CCSD(T)-corrected RPA+rSE//r2SCAN+rVV10 run on ZrCl4/Si(111):H, with each top-layer Si bonded to a single H, coverage 0.87 per nm², intact (remark: not checked against measurements) finished: adsorption energy, defined as E(adsorbate/surface) − E(surface) − E(free adsorbate) = -0.40 eV
transition-state theory on r2SCAN+rVV10 run on Mo (110), bare, reaction imidazole → C3H3N2* + H* (by C-H scission), 1.12 nm² cell, gas at 10 Pa (remark: this method missed its lab check on sticking probabilities; an upper limit; no saddle was found) finished: log10 of the fraction of impinging molecules that react at 250 °C = 0.0
HSE06 on r2SCAN+rVV10 geometries run on Hf0.5Zr0.5O2 in the monoclinic P21/c phase with cation-site fractions of 12.5% Gd and 6.25% Si and a compensating O-site vacancy fraction of 3.12%, stress-free, one quasi-random Hf13Zr13Gd4Si2O62 cell (remark: not checked against measurements; 4f levels left out) finished: calculated VBM–CBM gap (counting any defect levels) = 5.17 eV
r2SCAN+rVV10 run on initially bare NiAl(110), after adsorbing 4.3 N per nm², reaction N(g) → N(surface), 0.92 nm² cell (remark: this method missed its lab check; a rebuilt layer, which a real surface needn't reach) finished: average ΔE of reaction over the coverage range from zero to the present coverage = -5.12 eV
r2SCAN with HSE06 band edges run on wurtzite AlN in P63mc, Ti on Al's site (remark: this method missed its lab check) finished: q_max (stable charge states) = 1 e, lowest charge state that is stable = -1 e
r2SCAN ΔSCF on r2SCAN+rVV10 geometries run on clean NiSi(010) surface (indexed in Pnma with b as the shortest axis), O atom (bonded to C, and to Si of the surface) of intact adsorbed acetic acid, coverage 0.89 per nm² (remark: not checked against measurements; the thin slab distorts; the surface is metastable, as it has a lower form; at best metastable, as a reacted form is lower) finished: chemical shift of the oxygen 1s binding energy relative to oxygen bonded to carbon in AcOH vapour, corrected by adding the work function of the adsorbate-free surface = -1.86 eV, ΔBE_initial(O 1s) vs. O bonded to C in AcOH(g), with Φ of the adsorbate-free surface added = 1.34 eV, final-state component ΔE_final of the O 1s shift from O bonded to C in AcOH gas, after addition of the work function of the surface without adsorbate = -3.20 eV
r2SCAN with semicore states run on amorphous Ga2O3 (a-Ga2O3), O atom (bonded to 3 Ga at 1.85 to 2.13 Å), defect-free, quenched sample 3 (remark: such values missed their lab check; a learned potential made the glass; the sign means little, as η is near 1) finished: NQCC C_Q for ¹⁷O = -3.34 MHz
r2SCAN+rVV10 run on antipolar Pbca-Hf0.5Zr0.5O2 with 12.5% of the host cations replaced by gallium and 3.12% of the oxygen sites left vacant to compensate, stress-free, one quasi-random Hf14Zr14Ga4O62 cell (remark: not checked against measurements) finished: smallest pseudocubic lattice constant = 4.997 Å, pseudocubic lattice parameter b_pc, with a_pc ≤ b_pc ≤ c_pc = 5.048 Å, longest pseudocubic lattice parameter = 5.195 Å
DFT (r2SCAN) run on an O vacancy in amorphous Ga-Zn oxide (Ga:Zn = 1:5), Fermi level at the conduction band minimum, against ½O2 (remark: a learned potential made the glass; not checked against measurements) finished: std. dev. of formation energy over sites, q = +2 = 0.68 eV, std. dev. of formation energy over sites, q = 0 = 0.29 eV
hybrid DFT (HSE06) run on oxygen vacancy (V_O) close to the interface between amorphous HfO2 and amorphous InGa3Zn2O8, 1.0 Å into the amorphous HfO2 from interface 1, total charge 0, reaction: the O vacancy + H2 → 2 H on its cations (remark: one path at one site in one model; the H2 is bound to the site; an end point may not be fully relaxed; more than one step, with one saddle converged; the reactants have a lower arrangement; not checked against measurements) finished: forward activation energy = 0.10 eV
HSE06 on r2SCAN geometries run on reduced-density amorphous InGaZnO4 (ρ = 5.53 g cm⁻³), O atom (bonded to 2 Ga; 3.48 Å from the defect) at interstitial H (charge -1; as H on metal; nearest metals Zn at 1.6 Å, Zn at 1.7 Å, In at 3.2 Å, In at 3.4 Å and Zn at 3.4 Å) (remark: such values missed their lab check; a learned potential made the glass; usually not the lowest form at this charge) finished: NQCC C_Q for ¹⁷O = 5.07 MHz
r2SCAN ΔSCF on r2SCAN+rVV10 geometries run on amorphous SiO2 bearing 4.1 OH groups per square nanometer, C atom (in C5H15N2Si; bonded to 3 H and Si) of the adsorbed product of the step O-H* + SiMe2(NMe2)2 → O-SiMe(NMe2)2* + CH4, coverage 0.69 per nm² (remark: not checked against measurements; one small patch, and a learned potential made the glass; the surface is metastable, as it has a lower form; the product may have lower forms) finished: C 1s XPS chemical shift vs. C bonded to 3 H and one Si in gas-phase BDMADMS = 0.45 eV, initial-state shift ΔE_init(C 1s) relative to C bonded to 3 H and Si in a free SiMe2(NMe2)2 molecule = 0.90 eV, final-state term of the C 1s CLS vs C bonded to 3 H and Si in SiMe2(NMe2)2(g) = -0.45 eV